| crystal | space group | system | theory | surface energy γ [J/m2] |
|---|---|---|---|---|
| monoclinic FeCo6Ga3 | #11 | (010) facet | r²SCAN | 1.9 |